When double perovskite La₂NiRuO₆ is calculated with r²SCAN+U, the magnetic moment per atom is 0.00 Bohr magnetons per atom.
When RbSbSe<sub>2</sub> in No. 15 is calculated with r²SCAN+rVV10, the magnetic moment per atom is 0.00 Bohr magnetons per atom.
When the yttrium tantalum nitride YTa<sub>3</sub>N<sub>6</sub> in No. 62 is calculated with DFT (LDA), the volumetric mass density is 10.11 g/cc and the E<sub>compound</sub> − E<sub>competing</sub> phases is 60 meV atom⁻¹.
We ran DFT-r2SCAN on a (100) slab of barium tantalum oxide BaTa<sub>2</sub>O<sub>6</sub> in No. 51 (remark: from the mean of two faces 1.2 eV apart) and found that its χ (semilocal DFT) is 2.88 eV and its semilocal ionization energy is 5.96 eV.
When the C<sub>i</sub> defect in yttrium germanide YGe<sub>64</sub> in No. 215 is calculated with DFT-r2SCAN (remark: with the framework broken), the single-atom carbon binding energy in the host is -2.02 eV.
We ran DFT-HSE06 on the holmium scandium oxide Ho<sub>3</sub>ScO<sub>6</sub> in No. 206 (remark: 4f levels left out) and found that its calculated E<sub>g</sub> is 5.38 eV.
We ran DFT-r2SCAN on the silver aluminum tin selenide AgAlSnSe<sub>4</sub> in No. 82 and found that its formation energy is -0.60 eV per atom.
We ran DFT-HSE06 on the silver oxide Ag<sub>4</sub>O<sub>3</sub> in No. 141 and found that its calculated minimum direct band gap is 1.40 eV.
When LaAsO<sub>3</sub> in No. 14 is calculated with r²SCAN+rVV10, the formation energy is -2.63 eV per atom.
When InAsSe in No. 62 is calculated with an optimally tuned hybrid (PBE-based), the tuned short-range exact-exchange admixture is 23.6 % and the ⟨r²⟩ − ⟨r⟩² of the Wannier function used for tuning is 4.67 Å².
We ran DFT-HSE06 on CaAg2S2 in P-3m1 and found that its calculated E<sub>g</sub> is 1.85 eV.
When the lanthanum zirconium antimonide LaZrSb in No. 129 is calculated with DFT-r2SCAN, the atomic volume is 28.4 Å³/atom.
We ran r²SCAN+U+rVV10 (on a learned potential's structures, which DFT didn't relax again where its forces were small, with any size correction from that potential's own relaxations) on ZnMoO4 in P2/c (ion: O, by: vacancy, directions: 1) and found that its diffusion barrier of oxygen vacancies along the easiest route is 0.67 eV.
We ran DFT-r2SCAN on a (0001) slab of rubidium scandium oxide RbScO<sub>2</sub> in No. 194 and found that its ionization energy is 1.27 eV.
When Te<sub>4</sub>O<sub>9</sub>(0001) in No. 148 is calculated with band alignment in G0W0 (on r²SCAN's bands), the G₀W₀ ionisation potential (IP) is 7.99 eV and the electron affinity from one-shot GW is 3.78 eV.
We ran DFT-r2SCAN on Zr6Zn23Si in Fm-3m and found that its magnetic moment per atom is 0.00 Bohr magnetons per atom.
We ran r²SCAN+D4 on telluronevskite (Bi<sub>3</sub>TeSe<sub>2</sub>) and found that its atomic volume is 32.0 Å³/atom.
When the neutral v<sub>Ir</sub> defect in intermetallic ZrMnIr in No. 74 (Ir-rich regime) is calculated with DFT-r2SCAN, the defect formation energy is 3.79 eV.
We ran r²SCAN+U on Li<sub>12</sub>Fe<sub>4</sub>SbO<sub>3</sub>(HPO<sub>4</sub>)<sub>3</sub>(PO<sub>4</sub>)<sub>4</sub>(OH) in No. 1 (remark: the magnetic order is undecided) and found that its magnetic moment per atom is 0.00 Bohr magnetons per atom.
When Hf<sub>2</sub>SnN MAX phase(10-10) in No. 194 is calculated with DFT-PBEsol, the vacuum work function is 3.44 eV.
When Ni<sub>4</sub>TiGeO<sub>8</sub>(100) in No. 216 is calculated with the study of adsorption in HSE06+D4 (starting from r²SCAN's structures) (remark: on one of two sides that nearly tie), the E<sub>ads</sub> of OH (HSE06+D4) is 0.381 eV.
We ran vdW-DF-cx on Sr3Ir in Cmcm and found that its magnetic moment per atom is 0.00 Bohr magnetons per atom.
When the (01-11) surface of NiZnSb2 in P-3m1 (no spin) is calculated with DFT-r2SCAN, the vacuum work function is 4.46 eV.
We ran DFT-r2SCAN on intermetallic Y<sub>3</sub>RhGa<sub>3</sub> in No. 63 and found that its atomic volume is 21.5 Å³/atom.
When SrLaNiRuO6 in Pc is calculated with DFT-HSE06, the calculated E<sub>g</sub> is 2.61 eV.
As measured, NiNb2O6 (columbite-type orthorhombic, Pbcn) has a band gap of 2.2 eV. When NiNb2O6 in P42/mnm is calculated with DFT-HSE06, the calculated E<sub>g</sub> is 3.63 eV.
When CaMg<sub>8</sub>Hg<sub>7</sub>Zn<sub>16</sub>S<sub>32</sub> in No. 111 is calculated with r²SCANh, the calculated electronic band gap E<sub>g</sub> with SOC included is 2.76 eV, the volumetric mass density is 4.40 g/cc and the E<sub>compound</sub> − E<sub>competing</sub> phases is 44 meV atom⁻¹.
When Sb<sub>5</sub>Se<sub>8</sub> in No. 216 is calculated with r²SCAN+rVV10, the magnetic moment per atom is 0.00 Bohr magnetons per atom.
We ran DFT-r2SCAN on the indium aluminum nitride InAl<sub>2</sub>N<sub>3</sub> in No. 36 and found that its atomic volume is 11.9 Å³/atom.
When CdInAsS in No. 31 is calculated with DFT-r2SCAN, the volumetric mass density is 5.16 g/cc, the E<sub>compound</sub> − E<sub>competing</sub> phases is 19 meV atom⁻¹ and the crystal binding energy relative to isolated atoms is 2.90 eV per atom.
When the gallium aluminum antimonide GaAlSb<sub>2</sub> in No. 160 is calculated with DFT-HSE06, the calculated minimum direct band gap is 0.99 eV and the calculated electronic band gap E<sub>g</sub> with SOC included is 0.76 eV.
When Mg<sub>2</sub>Fe<sub>2</sub>Ge<sub>2</sub>N in No. 12 (spin-paired calculation) is calculated with DFT-r2SCAN, the atomic volume is 14.2 Å³/atom.